DFT-PBEsol run on ZrAgAl in P6₃/mmc, #194 finished: enthalpy of formation = -0.31 eV per atom
DFT (LDA) run on MnGe in P6/mmm (remark: doubtful: it includes the strain energy of another functional's geometry) finished: enthalpy of formation = -0.10 eV per atom
rVV10 run on InSb5Te9 in Cm finished: enthalpy of formation = -0.14 eV per atom
SevenNet-0 (machine-learned potential) run on W₃CoNiAl₃ in P-62c, #190 finished: enthalpy of formation = -0.13 eV per atom